Calculated properties

Q: What does PBEsol give for Nb2Ta3Te4 (Cm, #8) (remark: doubtful: the cell and its end members may not have kept one structure)?
A: The ΔE_mix vs. I4/m Nb5Te4 and I4/m Ta5Te4 is 17.26 meV per atom.